GdPSe2S2 (space group P-1); r²SCAN+rVV10 (remark: Some of its fitted couplings may be false, so none of these values can be relied on); mean spins with what they induce (Gd): 7 μB
CaCu2GeSe4 (space group I-42m); r2SCAN; elastic constant (C11): 81.8 GPa; elastic constant (C12): 58.2 GPa; elastic constant (C13): 49.1 GPa; elastic constant (C33): 49.0 GPa; elastic constant (C44): 17.9 GPa; elastic constant (C66): 15.5 GPa
C10H16Ag2Br4N4 (space group P21/c); r²SCAN+rVV10; hole density of states mass: 3.1 m_e; effective density of valence states at 300 K: 1.4e+20 per cm³; distance to the next valence band: 0.00 eV
Ba2Pt6GeAs (space group R-3m); r2SCAN; reflectance (450 nm): 47 %; reflectance (550 nm): 48 %; reflectance (633 nm): 48 %; reflectance (650 nm): 48 %